First-principles data

Sn₃Al₂BiP₂S₁₂Br (#1); r2SCAN+rVV10; enthalpy of formation: -0.59 eV/atom
delafossite CuFeO$_{2}$ (R$\bar{3}$m), temperature: 300; Boltzmann equation in the hybrid HSE06; mean relative phonon linewidth at 300 K (BTE, HSE06): 1.89 %; relative coherence contribution to the lattice thermal conductivity at 300 K (BTE, HSE06): 0.74 %
CuZnSi (P6$_{3}$/mmc); r2SCAN; charge-current spin polarization P$_{j}$ (majority spin positive): 0.00 %; lowest Drude plasma frequency in any crystal direction: 7.77 eV; plasma frequency maximized over polarization directions: 10.34 eV; ρ$_{0λ}$: 7.8 10⁻¹⁶ Ω m²; product of bulk resistivity and mean free path along the most favourable axis: 5.8 10⁻¹⁶ Ω m²; product of bulk resistivity and mean free path along the least favourable axis: 9.5 10⁻¹⁶ Ω m²
CaDyTaWN4 (Pmma); r2SCAN; enthalpy of formation: -1.36 eV/atom
TlNbS$_{3}$ (P2$_{1}$/c); r2SCAN+rVV10; volumetric mass density: 5.70 g/cm^3; decomposition energy (negative if stable): 1 meV atom⁻¹; cohesive energy per atom: 4.59 eV/atom
ZrO$_{2}$ (Pbca); r2SCAN; bulk elastic modulus: 181 GPa; vs experiment: bulk modulus 290 GPa (OI)
FeTi2NbO8 (C2/m); r2SCAN+U; total magnetic moment per atom: 0.00 μB per atom
ScZr$_{2}$Rh$_{2}$PtIn$_{3}$ (Amm2); LDA; volume per atom: 18.2 A^3/atom
In$_{2}$Nb$_{4}$O$_{11}$ (R$\bar{3}$c); r2SCAN; total magnetic moment per atom: 0.00 μB per atom
YPb$_{3}$ (Pm$\bar{3}$m), spin-orbit: if heavy; Eliashberg theory (on r2SCAN's linear response, with PBEsol's spin-orbit correction); ξ$_{0}$ (clean limit, r2SCAN + any SOC correction): 59 nm; spread of the SC gap Δ(k) over the FS (r2SCAN, incl. any SOC correction): 30 %; λ⟨ω²⟩ (r2SCAN, with any SOC correction): 65 meV²
MgNiO$_{2}$ (I4$_{1}$/amd); r2SCAN+U; MFP above which phonons contribute half of κ$_{L}$ at 300 K from the Boltzmann transport equation with r²SCAN+U: 414.0 nm; Γ$_{4ph}$/Γ$_{total}$ of heat-carrying phonons at 300 K (r2SCAN+U, BTE): 5.8 %
wolframite-type MnMoO4 (P2/c); r2SCAN+U with the gap of HSE06, with independent particles; Im(ñ) of the film at 193 nm: 1.20; film refractive index at 193 nm: 1.97
SrCrF$_{5}$ (C2/c); r2SCAN+U; computed min. direct gap: 3.27 eV
(102) chalcopyrite BeSiN$_{2}$ surface; r2SCAN+rVV10; E$_{surf}$: 3.11 J/m²
DyTiNbO$_{6}$ (P2$_{1}$/c); r2SCAN; enthalpy of formation: -3.43 eV/atom
Ru$_{2}$InP (Pmmn); r2SCAN; volumetric mass density: 9.07 g/cm^3; decomposition energy (negative if stable): -18 meV atom⁻¹; cohesive energy per atom: 5.04 eV/atom; density of states at the Fermi energy: 0.47 per eV per atom